DFT results

Q: What does PET-MAD, on structures that it relaxed and DFT didn't give for the (102) surface of Cu3Be (P4/mmm) (remark: on (102), O next to Be, H to Cu)?
A: The dissociative adsorption barrier of gas-phase H₂O (MLIP, on MLIP-relaxed structures) is 0.09 eV, the energy barrier for H₂O(ads) dissociation from a machine learning force field (MLFF), with structures optimised by the same model is 0.61 eV and the energy of the H₂O dissociation transition state, optimised and evaluated with a machine-learned interatomic potential is 0.09 eV.

Task: estimate the PET-MAD, on structures that it relaxed and DFT didn't result for the (111) surface of Ni20Sn3B6 (Fm-3m) (remark: on the Ni6Sn side of (111), next to Ni).
Answer: dissociative adsorption barrier of gas-phase H₂O (MLIP, on MLIP-relaxed structures) 0.20 eV, energy barrier for H₂O(ads) dissociation from a machine learning force field (MLFF), with structures optimised by the same model 0.70 eV, energy of the H₂O dissociation transition state, optimised and evaluated with a machine-learned interatomic potential 0.20 eV and E_ads(dissociated H₂O, adjacent fragments, MLIP//MLIP) -1.25 eV

Task: estimate the PET-MAD, on structures that it relaxed and DFT didn't result for the (010) face of LuWO₄ (lutetium tungsten oxide) (P2/c) (remark: on (010), with the saddle 0.38 eV below the gas).
Answer: dissociative adsorption barrier of gas-phase H₂O (MLIP, on MLIP-relaxed structures) 0.00 eV

Task: estimate the PET-MAD, on structures that it relaxed and DFT didn't result for the (11-20) surface of Cu2ZrSn (P63/mmc) (remark: on (11−20), with the saddle 0.46 eV below the gas).
Answer: dissociative adsorption barrier of gas-phase H₂O (MLIP, on MLIP-relaxed structures) 0.00 eV

Task: estimate the PET-MAD, on structures that it relaxed and DFT didn't result for the (110) surface of B2 ZrCo (Pm-3m) (remark: on (110), with the saddle 0.84 eV below the gas).
Answer: dissociative adsorption barrier of gas-phase H₂O (MLIP, on MLIP-relaxed structures) 0.00 eV

Q: What does PET-MAD, on structures that it relaxed and DFT didn't give for the (011) surface of MnP-type PdGe (Pnma) (remark: on (011), next to Ge)?
A: The dissociative adsorption barrier of gas-phase H₂O (MLIP, on MLIP-relaxed structures) is 0.76 eV, the energy barrier for H₂O(ads) dissociation from a machine learning force field (MLFF), with structures optimised by the same model is 0.94 eV, the energy of the H₂O dissociation transition state, optimised and evaluated with a machine-learned interatomic potential is 0.76 eV and the E_ads(dissociated H₂O, adjacent fragments, MLIP//MLIP) is -0.38 eV.

Task: estimate the PET-MAD, on structures that it relaxed and DFT didn't result for the Cu₃SbSe₄(102) surface (I4̄2m) (remark: on (102), O next to Cu, H to Se).
Answer: dissociative adsorption barrier of gas-phase H₂O (MLIP, on MLIP-relaxed structures) 1.19 eV, energy barrier for H₂O(ads) dissociation from a machine learning force field (MLFF), with structures optimised by the same model 1.65 eV, energy of the H₂O dissociation transition state, optimised and evaluated with a machine-learned interatomic potential 1.19 eV and E_ads(dissociated H₂O, adjacent fragments, MLIP//MLIP) 0.99 eV

Task: estimate the PET-MAD, on structures that it relaxed and DFT didn't result for the Hf₂SnC MAX phase(0001) surface (remark: on the Hf side of (0001), with the saddle 0.78 eV below the gas).
Answer: dissociative adsorption barrier of gas-phase H₂O (MLIP, on MLIP-relaxed structures) 0.00 eV

Task: estimate the PET-MAD, on structures that it relaxed and DFT didn't result for the ε1-Cu₃Ge(001) surface (remark: on (001), next to Cu).
Answer: dissociative adsorption barrier of gas-phase H₂O (MLIP, on MLIP-relaxed structures) 0.88 eV, energy barrier for H₂O(ads) dissociation from a machine learning force field (MLFF), with structures optimised by the same model 1.23 eV and energy of the H₂O dissociation transition state, optimised and evaluated with a machine-learned interatomic potential 0.88 eV

Task: estimate the PET-MAD, on structures that it relaxed and DFT didn't result for the (11-20) surface of CdAlSbS (R3m) (remark: on (11−20), with the saddle 0.44 eV below the gas).
Answer: dissociative adsorption barrier of gas-phase H₂O (MLIP, on MLIP-relaxed structures) 0.00 eV

Q: What does PET-MAD, on structures that it relaxed and DFT didn't give for the (131) face of TaFeB₃ (tantalum iron boride) (Cmcm) (remark: on (131), with the saddle 0.26 eV below the gas)?
A: The dissociative adsorption barrier of gas-phase H₂O (MLIP, on MLIP-relaxed structures) is 0.00 eV.

Q: What does PET-MAD, on structures that it relaxed and DFT didn't give for the VWAsP(101) surface (Pmn2₁) (remark: on the As side of (101), with the saddle 0.22 eV below the gas)?
A: The dissociative adsorption barrier of gas-phase H₂O (MLIP, on MLIP-relaxed structures) is 0.00 eV.

Task: estimate the PET-MAD, on structures that it relaxed and DFT didn't result for the (111) surface of GdIr2B2 (Fddd) (remark: on (111), with the saddle 1.17 eV below the gas).
Answer: dissociative adsorption barrier of gas-phase H₂O (MLIP, on MLIP-relaxed structures) 0.00 eV

Q: What does PET-MAD, on structures that it relaxed and DFT didn't give for the Fe2P-type Pt₂Ge(112̄1) surface (remark: on the second side of (11−21), O next to Ge, H to Pt)?
A: The dissociative adsorption barrier of gas-phase H₂O (MLIP, on MLIP-relaxed structures) is 0.53 eV, the energy barrier for H₂O(ads) dissociation from a machine learning force field (MLFF), with structures optimised by the same model is 0.71 eV, the energy of the H₂O dissociation transition state, optimised and evaluated with a machine-learned interatomic potential is 0.53 eV and the E_ads(dissociated H₂O, adjacent fragments, MLIP//MLIP) is 0.20 eV.

Q: What does PET-MAD, on structures that it relaxed and DFT didn't give for the (100) surface of Ti3AlN (Pm-3m) (remark: on the TiAl side of (100), with the saddle 0.29 eV below the gas)?
A: The dissociative adsorption barrier of gas-phase H₂O (MLIP, on MLIP-relaxed structures) is 0.00 eV.